hexagonal La2O3 (space group P-3m1), Sr on La's site, charge -1 by r2SCAN -> Bader charge of La (one atom 3.9 Å from the defect's centre) 2.08 e, Bader charge of La (one atom 5.4 Å from the defect's centre) 2.08 e
single La interstitial in borosilicate glass containing four B per 15 Si atoms, q = +1, cell-to-cell mean by r2SCAN (remark: the glass is a bond-switching model) -> Bader charge of La (at the start of migration) 2.24 e, net spin moment (at the start of migration) 0.0 μB, distance from La to its nearest atom (at the start of migration) 2.15 Å, strain energy of the glass (at the start of migration) 8.94 eV
RuAl (space group Pm-3m), La on Ru's site by r2SCAN -> Bader charge of La 0.74 e, magnetic moment of La 0 μB, relaxation volume 18.3 Å³, shortest La-Al distance 2.87 Å, shortest La-Ru distance 2.89 Å